Simulation summary

According to DFT (r2SCAN), CdNa4P2 in R-3m has a magnetic moment per atom of 0.00 μ_B/atom. According to r2SCAN+rVV10, V2NaKN4 in P2_1/m has a magnetic moment per atom of 0.00 μ_B/atom. At the r2SCAN+rVV10 level, TiNa2Br6 in R3 shows a magnetic moment per atom of 0.00 μ_B/atom. According to DFT (r2SCAN), Na4OBr2 in I4/mmm has a magnetic moment per atom of 0.00 μ_B/atom. According to hybrid DFT (HSE06), LiBO2 in Cmc2_1 has a magnetic moment per atom of 0.00 μ_B/atom. At the r2SCAN+rVV10 level, ZrSc2As2Se2 in P2_1/m shows a magnetic moment per atom of 0.00 μ_B/atom. According to r2SCAN+U+rVV10, VO(OH)2 in C2/c (remark: the magnetic order is undecided) has a magnetic moment per atom of 0.17 μ_B/atom. At the r2SCAN+rVV10 level, Ti3LiAs2Te2 in R-3m shows a magnetic moment per atom of 0.00 μ_B/atom. At the DFT-PBE level, HfNdN2 in Fd-3m (remark: 4f moments left out) shows a magnetic moment per atom of 0.00 μ_B/atom. At the DFT (r2SCAN) level, AcMnO3 in Pm-3m shows a magnetic moment per atom of 0.80 μ_B/atom. According to DFT-PBE, Ru4GdSi3B in P4/nmm has a magnetic moment per atom of 0.78 μ_B/atom. According to DFT (r2SCAN), BaThF6 in C2 has a magnetic moment per atom of 0.00 μ_B/atom. According to r2SCAN+rVV10, AgTcF7 in P1 has a magnetic moment per atom of 0.11 μ_B/atom. According to r2SCAN+U, harmunite (Fe2CaO4) has a magnetic moment per atom of 0.00 μ_B/atom. According to DFT (r2SCAN), CdSeO3 in P21/c has a magnetic moment per atom of 0.00 μ_B/atom. At the DFT (r2SCAN) level, VCaNaF5 in C2/m shows a magnetic moment per atom of 0.00 μ_B/atom. According to DFT (r2SCAN), Ho4Sr3O9 in R3 (remark: 4f moments left out) has a magnetic moment per atom of 0.00 μ_B/atom. At the DFT (r2SCAN) level, CoFe5Mn4 in P4mm shows a magnetic moment per atom of 0.00 μ_B/atom. At the r2SCAN+rVV10 level, Fe2MoNa4As4 in I-42m shows a magnetic moment per atom of 0.00 μ_B/atom. According to r2SCAN+rVV10, TlPrTe2 in R-3m (remark: 4f moments left out) has a magnetic moment per atom of 0.00 μ_B/atom. According to DFT (r2SCAN), SnGeS2 in Pmc21 has a magnetic moment per atom of 0.00 μ_B/atom. At the DFT (r2SCAN) level, KNaThF6 in P-3 shows a magnetic moment per atom of 0.00 μ_B/atom. According to r2SCAN+U, FeMgRbF6 in Imma has a magnetic moment per atom of 0.00 μ_B/atom. According to r2SCAN+rVV10, MnAgCl3 in P6_322 has a magnetic moment per atom of 0.00 μ_B/atom.